First-principles data

MoSn2Ti5 (space group #139) | DFT (r2SCAN) | mean atomic volume 17.6 Å³/atom
AgBi2IrO8 (space group #65) | DFT (r2SCAN) | density of states at the Fermi level 0.14 per eV per atom
AgF6NaPd (space group #163) | DFT (r2SCAN) | ΔE(VB1–VB2) 0.00 eV
Fe3N5Sr3 (space group #2) | DFT (r2SCAN) | Curie-Weiss temperature θCW -2700 K